Relaxed structures from a DFT study of W(CO)6 adsorbed on bare wurtzite ZnO(10-10)

They can include metastable forms and reference structures, such as a clean host or a free molecule. Learned potentials proposed many of the starting structures, and made any amorphous part.

A slab (C6O70WZn64), relaxed in r2SCAN+rVV10 with the first 64 atoms held:
141
Lattice="12.9027 0 0 0 10.3924 0 0 0 30" pbc="T T F"
O 1.611 1.972 5
O 4.837 1.972 5
O 8.062 1.972 5
O 11.288 1.972 5
O 1.611 7.168 5
O 4.837 7.168 5
O 8.062 7.168 5
O 11.288 7.168 5
Zn 1.607 0.163 5.344
Zn 4.833 0.163 5.344
Zn 8.059 0.163 5.344
Zn 11.284 0.163 5.344
Zn 1.607 5.359 5.344
Zn 4.833 5.359 5.344
Zn 8.059 5.359 5.344
Zn 11.284 5.359 5.344
Zn 3.224 2.578 5.815
Zn 6.45 2.578 5.815
Zn 9.675 2.578 5.815
Zn 12.901 2.578 5.815
Zn 3.224 7.774 5.815
Zn 6.45 7.774 5.815
Zn 9.675 7.774 5.815
Zn 12.901 7.774 5.815
O 3.22 4.541 5.964
O 6.446 4.541 5.964
O 9.671 4.541 5.964
O 12.897 4.541 5.964
O 3.22 9.737 5.964
O 6.446 9.737 5.964
O 9.671 9.737 5.964
O 12.897 9.737 5.964
O 0.003 1.941 7.765
O 3.228 1.941 7.765
O 6.454 1.941 7.765
O 9.68 1.941 7.765
O 0.003 7.137 7.765
O 3.228 7.137 7.765
O 6.454 7.137 7.765
O 9.68 7.137 7.765
Zn -0.001 5.179 7.878
Zn 3.225 5.179 7.878
Zn 6.45 5.179 7.878
Zn 9.676 5.179 7.878
Zn -0.001 10.376 7.878
Zn 3.225 10.376 7.878
Zn 6.45 10.376 7.878
Zn 9.676 10.376 7.878
Zn 1.616 2.556 8.675
Zn 4.841 2.556 8.675
Zn 8.067 2.556 8.675
Zn 11.293 2.556 8.675
Zn 1.616 7.752 8.675
Zn 4.841 7.752 8.675
Zn 8.067 7.752 8.675
Zn 11.293 7.752 8.675
O 1.612 4.53 8.758
O 4.838 4.53 8.758
O 8.064 4.53 8.758
O 11.289 4.53 8.758
O 1.612 9.726 8.758
O 4.838 9.726 8.758
O 8.064 9.726 8.758
O 11.289 9.726 8.758
O 1.614 1.941 10.55
O 4.827 1.945 10.572
O 8.066 1.942 10.57
O 11.304 1.945 10.572
Zn 1.613 5.176 10.612
Zn 4.853 5.161 10.621
Zn 11.276 5.161 10.621
O 1.614 7.139 10.555
O 4.823 7.133 10.563
O 8.065 7.123 10.562
O 11.308 7.133 10.563
Zn 1.613 10.366 10.629
Zn 4.846 10.362 10.64
Zn 8.065 10.356 10.641
Zn 11.284 10.362 10.64
Zn 8.065 5.147 10.651
Zn 6.446 7.766 11.442
Zn 9.685 7.766 11.442
Zn 0.025 2.545 11.495
Zn 3.204 2.546 11.495
Zn 6.442 2.583 11.456
Zn 9.689 2.583 11.456
O 0.009 4.52 11.51
O 3.217 4.52 11.51
Zn 0.023 7.818 11.455
Zn 3.205 7.818 11.456
O 6.454 9.726 11.545
O 9.676 9.726 11.545
O 0.002 9.77 11.547
O 3.225 9.77 11.547
O 6.445 4.544 11.566
O 9.684 4.544 11.567
Zn 3.401 5.226 13.315
Zn 12.729 5.227 13.315
O 3.239 7.148 13.328
O 12.891 7.149 13.328
O 6.453 1.939 13.363
O 9.678 1.939 13.363
O 0.076 1.965 13.399
O 3.152 1.966 13.398
O 6.436 7.118 13.361
O 9.694 7.118 13.361
Zn 6.438 5.148 13.53
Zn 9.692 5.149 13.53
Zn 0.053 10.351 13.503
Zn 3.174 10.351 13.503
Zn 6.461 10.365 13.491
Zn 9.669 10.365 13.491
Zn 8.066 2.754 13.98
Zn 8.065 7.923 13.959
Zn 4.834 7.991 13.954
Zn 11.296 7.991 13.954
Zn 4.829 2.647 14.089
Zn 11.302 2.648 14.088
O 1.614 4.666 14.245
O 4.813 4.507 14.327
O 11.317 4.507 14.326
O 8.065 4.564 14.337
Zn 1.614 7.767 14.299
O 1.614 9.647 14.329
O 8.065 9.735 14.303
O 4.828 9.798 14.292
O 11.303 9.798 14.292
Zn 1.614 2.596 14.371
C 1.613 5.087 15.544
O 1.612 6.313 15.742
O 4.205 1.919 16.182
O 11.924 1.921 16.184
C 0.03 2.436 16.459
C 3.197 2.434 16.457
W 1.614 3.477 17.107
C 0.179 4.74 17.919
C 3.051 4.741 17.915
O 3.836 5.455 18.323
O 12.298 5.454 18.33
C 1.616 2.262 18.733
O 1.616 1.59 19.659

A slab (C6O70WZn64), relaxed in r2SCAN+rVV10 with the first 64 atoms held:
141
Lattice="12.9027 0 0 0 10.3924 0 0 0 30" pbc="T T F"
O 1.611 1.972 5
O 4.837 1.972 5
O 8.062 1.972 5
O 11.288 1.972 5
O 1.611 7.168 5
O 4.837 7.168 5
O 8.062 7.168 5
O 11.288 7.168 5
Zn 1.607 0.163 5.344
Zn 4.833 0.163 5.344
Zn 8.059 0.163 5.344
Zn 11.284 0.163 5.344
Zn 1.607 5.359 5.344
Zn 4.833 5.359 5.344
Zn 8.059 5.359 5.344
Zn 11.284 5.359 5.344
Zn 3.224 2.578 5.815
Zn 6.45 2.578 5.815
Zn 9.675 2.578 5.815
Zn 12.901 2.578 5.815
Zn 3.224 7.774 5.815
Zn 6.45 7.774 5.815
Zn 9.675 7.774 5.815
Zn 12.901 7.774 5.815
O 3.22 4.541 5.964
O 6.446 4.541 5.964
O 9.671 4.541 5.964
O 12.897 4.541 5.964
O 3.22 9.737 5.964
O 6.446 9.737 5.964
O 9.671 9.737 5.964
O 12.897 9.737 5.964
O 0.003 1.941 7.765
O 3.228 1.941 7.765
O 6.454 1.941 7.765
O 9.68 1.941 7.765
O 0.003 7.137 7.765
O 3.228 7.137 7.765
O 6.454 7.137 7.765
O 9.68 7.137 7.765
Zn -0.001 5.179 7.878
Zn 3.225 5.179 7.878
Zn 6.45 5.179 7.878
Zn 9.676 5.179 7.878
Zn -0.001 10.376 7.878
Zn 3.225 10.376 7.878
Zn 6.45 10.376 7.878
Zn 9.676 10.376 7.878
Zn 1.616 2.556 8.675
Zn 4.841 2.556 8.675
Zn 8.067 2.556 8.675
Zn 11.293 2.556 8.675
Zn 1.616 7.752 8.675
Zn 4.841 7.752 8.675
Zn 8.067 7.752 8.675
Zn 11.293 7.752 8.675
O 1.612 4.53 8.758
O 4.838 4.53 8.758
O 8.064 4.53 8.758
O 11.289 4.53 8.758
O 1.612 9.726 8.758
O 4.838 9.726 8.758
O 8.064 9.726 8.758
O 11.289 9.726 8.758
O 1.597 1.933 10.567
O 4.84 1.935 10.569
O 8.083 1.933 10.567
O 11.291 1.936 10.556
Zn 1.62 5.163 10.635
Zn 4.839 5.154 10.636
Zn 8.058 5.163 10.635
Zn 11.29 5.164 10.625
O 1.608 7.143 10.565
O 4.84 7.134 10.561
O 8.072 7.143 10.565
O 11.291 7.139 10.554
Zn 1.621 10.357 10.63
Zn 8.057 10.357 10.63
Zn 11.29 10.369 10.619
Zn 4.839 10.355 10.651
Zn 3.226 7.783 11.442
Zn 6.454 7.783 11.442
Zn 3.213 2.573 11.457
Zn 6.467 2.573 11.457
Zn 9.697 2.592 11.476
Zn 12.886 2.592 11.476
O 3.228 4.534 11.534
O 6.45 4.534 11.534
O 9.68 4.546 11.517
O 12.901 4.546 11.517
Zn 9.694 7.765 11.463
Zn 12.889 7.765 11.463
O 3.22 9.742 11.569
O 6.459 9.743 11.569
O 9.689 9.735 11.552
O 12.892 9.735 11.551
O 9.682 7.106 13.344
O 12.901 7.105 13.344
Zn 0.112 0.043 13.388
Zn 9.567 0.043 13.388
O 3.208 1.93 13.368
O 6.472 1.93 13.368
O 9.704 1.974 13.372
O 12.878 1.974 13.372
O 3.234 7.146 13.353
O 6.446 7.146 13.353
Zn 9.681 5.102 13.453
Zn 12.901 5.101 13.453
Zn 3.238 5.172 13.473
Zn 6.441 5.172 13.473
Zn 3.216 10.361 13.53
Zn 6.463 10.361 13.531
Zn 4.84 2.736 13.962
Zn 1.604 7.906 13.987
Zn 8.077 7.906 13.988
Zn 4.84 7.96 13.983
Zn 1.625 2.756 14.091
Zn 8.055 2.756 14.091
Zn 11.291 2.657 14.306
O 4.84 4.549 14.293
O 11.291 4.546 14.316
O 1.624 4.603 14.276
O 8.055 4.604 14.276
Zn 11.291 7.528 14.252
O 1.584 9.726 14.339
O 8.095 9.726 14.34
O 4.84 9.768 14.338
O 11.291 9.788 14.29
C 11.291 9.643 15.636
O 11.291 8.434 15.996
O 1.091 2.233 16.153
O 8.59 2.238 16.153
C 0.028 1.818 16.391
C 9.653 1.821 16.391
W 11.291 0.921 17.108
C 9.911 10.135 18.1
C 12.665 10.135 18.105
C 11.291 2.3 18.591
O 9.175 9.463 18.649
O 0.496 9.463 18.659
O 11.291 3.075 19.436

A slab (C6O70WZn64), relaxed in r2SCAN+rVV10 with the first 64 atoms held:
141
Lattice="12.9027 0 0 0 10.3924 0 0 0 30" pbc="T T F"
O 1.611 1.972 5
O 4.837 1.972 5
O 8.062 1.972 5
O 11.288 1.972 5
O 1.611 7.168 5
O 4.837 7.168 5
O 8.062 7.168 5
O 11.288 7.168 5
Zn 1.607 0.163 5.344
Zn 4.833 0.163 5.344
Zn 8.059 0.163 5.344
Zn 11.284 0.163 5.344
Zn 1.607 5.359 5.344
Zn 4.833 5.359 5.344
Zn 8.059 5.359 5.344
Zn 11.284 5.359 5.344
Zn 3.224 2.578 5.815
Zn 6.45 2.578 5.815
Zn 9.675 2.578 5.815
Zn 12.901 2.578 5.815
Zn 3.224 7.774 5.815
Zn 6.45 7.774 5.815
Zn 9.675 7.774 5.815
Zn 12.901 7.774 5.815
O 3.22 4.541 5.964
O 6.446 4.541 5.964
O 9.671 4.541 5.964
O 12.897 4.541 5.964
O 3.22 9.737 5.964
O 6.446 9.737 5.964
O 9.671 9.737 5.964
O 12.897 9.737 5.964
O 0.003 1.941 7.765
O 3.228 1.941 7.765
O 6.454 1.941 7.765
O 9.68 1.941 7.765
O 0.003 7.137 7.765
O 3.228 7.137 7.765
O 6.454 7.137 7.765
O 9.68 7.137 7.765
Zn -0.001 5.179 7.878
Zn 3.225 5.179 7.878
Zn 6.45 5.179 7.878
Zn 9.676 5.179 7.878
Zn -0.001 10.376 7.878
Zn 3.225 10.376 7.878
Zn 6.45 10.376 7.878
Zn 9.676 10.376 7.878
Zn 1.616 2.556 8.675
Zn 4.841 2.556 8.675
Zn 8.067 2.556 8.675
Zn 11.293 2.556 8.675
Zn 1.616 7.752 8.675
Zn 4.841 7.752 8.675
Zn 8.067 7.752 8.675
Zn 11.293 7.752 8.675
O 1.612 4.53 8.758
O 4.838 4.53 8.758
O 8.064 4.53 8.758
O 11.289 4.53 8.758
O 1.612 9.726 8.758
O 4.838 9.726 8.758
O 8.064 9.726 8.758
O 11.289 9.726 8.758
O 1.623 1.933 10.56
O 4.831 1.933 10.56
O 8.064 1.93 10.556
O 11.291 1.931 10.556
Zn 1.616 5.15 10.642
Zn 4.836 5.15 10.642
Zn 8.066 5.154 10.641
Zn 11.289 5.153 10.641
O 1.611 7.125 10.554
O 4.843 7.125 10.554
O 8.067 7.129 10.559
O 11.29 7.129 10.559
Zn 8.063 10.35 10.644
Zn 11.291 10.35 10.644
Zn 1.611 10.354 10.639
Zn 4.841 10.354 10.639
Zn 0.007 2.584 11.432
Zn 6.446 2.583 11.433
Zn 9.678 2.578 11.437
Zn 0.002 7.773 11.438
Zn 3.227 7.776 11.423
Zn 6.452 7.773 11.438
Zn 9.678 7.778 11.44
Zn 3.227 2.573 11.474
O -0.001 4.542 11.549
O 3.226 4.531 11.55
O 6.453 4.542 11.549
O 9.678 4.537 11.554
O 0.003 9.731 11.556
O 3.226 9.737 11.553
O 6.449 9.731 11.557
O 9.678 9.736 11.559
O -0.001 1.941 13.328
O 6.453 1.941 13.329
O 3.227 7.13 13.319
O 3.226 1.945 13.391
O 9.678 1.942 13.351
O 0.001 7.14 13.353
O 6.453 7.139 13.353
O 9.678 7.141 13.355
Zn 0.004 5.172 13.497
Zn 3.226 5.163 13.494
Zn 6.449 5.171 13.496
Zn 9.677 5.175 13.502
Zn 0.01 10.375 13.499
Zn 3.226 10.372 13.486
Zn 6.443 10.375 13.501
Zn 9.678 10.373 13.509
Zn 1.596 2.75 14.032
Zn 4.855 2.749 14.033
Zn 8.059 2.761 13.957
Zn 11.297 2.761 13.956
Zn 1.624 7.941 13.963
Zn 4.83 7.941 13.963
Zn 8.064 7.964 13.963
Zn 11.292 7.965 13.964
O 1.614 4.577 14.321
O 4.839 4.576 14.32
O 8.063 4.568 14.319
O 11.291 4.568 14.319
O 1.62 9.754 14.336
O 4.833 9.754 14.336
O 8.059 9.771 14.328
O 11.298 9.771 14.328
O 1.097 1.757 16.175
O 5.332 1.759 16.181
O 3.22 7.969 16.332
C 1.829 1.167 16.839
C 4.6 1.17 16.844
C 3.217 8.967 16.896
W 3.213 0.277 18.028
C 3.205 1.937 19.234
C 1.732 9.839 19.195
C 4.693 9.844 19.199
O 0.9 9.388 19.831
O 5.524 9.396 19.838
O 3.2 2.856 19.91
